Crystal, Symmetry, System, Theory, Remark, Result
LiZn2ScO4, I-42m, -, r²SCAN+D3(BJ), -, electron effective mass 0.41 m_0
CuBi2F8, C2/m, -, SevenNet-l3i5 (machine-learned potential), -, lowest zone-center optical phonon frequency (negative if imaginary) 62.19 cm^-1
Cu6InGa, P-6m2, -, PBEsol, -, electrical resistivity at 300 K 5.5 μΩ-cm
TaCr2, Fd-3m, uniaxially strained by +1% along [111], HSE06, -, N(E) within ~0.2 eV of E_F 0.527 states/eV per atom; strain-induced change in total energy 1.051 meV atom⁻¹; uniaxial normal stress (compression negative) 2.638 GPa
Ba3ZrSn2O9, P-3m1, -, DD-r²SCANH, -, theoretical minimum direct band gap 5.837 eV
VPd2Au, P4/mmm, uniaxially strained by -1.5% along [100], HSE06, without LO-TO splitting, highest phonon wavenumber at q = 0 (without LO–TO splitting) 268 cm^-1
Ba2CuO3, Immm, -, PBEsol, -, lowest zone-center optical phonon frequency (negative if imaginary) 88.66 cm^-1
Ga3InP3Sb, Amm2, -, HSE06, -, lowest zone-center optical phonon frequency (negative if imaginary) 56.05 cm^-1